Computed values

formula; symmetry; case; theory; remark; result
Ti6MnP2; P-62m; -; PET-OMat-S (machine-learned potential); -; "elastic stiffness constant C44 88.87 GPa; Poisson's ratio (Hill) 0.293; polycrystalline longitudinal sound velocity 6.923 km s⁻¹; vt (polycrystal) 3.746 km s⁻¹; Debye temperature ΘD from the average sound velocity 506.4 K"
Zr6PdSn2; P31m; neutral interstitial Sn, 27-atom cell, from the pure elements; LDA; doubtful: it includes the strain energy of another functional's geometry; defect formation enthalpy ΔHf 0.3 eV